Simulation summary

F1 H1 O1 Zn1 (space group #62), holes | HSE06 + SOC | maximum PF/τ at 300 K: 14 ×10¹⁰ W/(m K² s) | maximum PF/τ at 600 K: 31 ×10¹⁰ W/(m K² s) | maximum PF/τ at 900 K: 43 ×10¹⁰ W/(m K² s)
WO3 (space group P63/mcm) | r²SCAN | first-neighbor distance r(W–O): 1.78 Å
Cu3Au-type TiZn3 | r²SCAN | average on-site force constant of Ti: 154 N/m | average on-site force constant of Zn: 83 N/m
Ba3CaSb2O9 (space group C2/c) | r²SCAN | energy above the convex hull: 0.0 meV per atom | energy of cohesion: 5.18 eV/atom | ρ_calc: 5.98 g/cm³ | heat of formation with spin-orbit effects included: -2.583 eV/atom
N5 Y4 Zr1 (space group #87) | r²SCAN | Δ_SC: 0.031 meV | London penetration length: 57 nm | coherence length ξ: 3900 nm | phonon-enhanced Sommerfeld coefficient: 4.6 mJ/(K² mol of formula units) | spin-summed density of states at the Fermi energy: 0.14 per eV per atom | Drude plasma energy: 4.0 eV
Al1 Ce3 Co1 S7 (space group #173) | PBEsol+U | frequency of the strongest IR mode: 263 cm-1 | intensity of the strongest infrared line: 947 km/mol | total IR intensity: 5977 km/mol | maximum polar-mode LO frequency ω_LO: 482 cm-1
B3 Mo5 (space group #140) | r²SCAN | F_vib(50 K): 59 meV per atom | F_vib(100 K): 58 meV per atom | F_vib(200 K): 49 meV per atom | F_vib(298 K): 31 meV per atom | F_vib(600 K): -59 meV per atom | F_vib(1000 K): -236 meV per atom
SrCa2SbN (space group P4/mmm), at 600 K | r²SCAN | lattice heat conductivity: 2.0 W/(m·K) | isotope-pure lattice thermal conductivity (LTC): 2.0 W/(m·K) | κ_L at 100 nm grain size: 1.8 W/(m·K) | lattice thermal diffusivity: 1.2 mm²/s | isochoric heat capacity Cv: 1.65 MJ/(m³ K) | anharmonic phonon linewidth as a percentage of phonon frequency (weighted by heat capacity): 5.9